DFT results

formula  space group  functional  result
CoGaNbO₆  Pc  r2SCAN+U  density 5.94 g/cm³; energy above competing phases 73 meV/atom; states at Fermi level 0.10 per eV per atom
Ca₂TiSe₄  C2/m  r2SCAN  energy of formation -1.71 eV/atom
Sr4CoFeN4  C2/m  r2SCAN  density 4.40 g/cm³; energy above competing phases 25 meV/atom; cohesive energy 4.29 eV/atom; states at Fermi level 0.17 per eV per atom
Ca2NiMoO6  P21/c  r2SCAN+U  energy of formation -2.49 eV/atom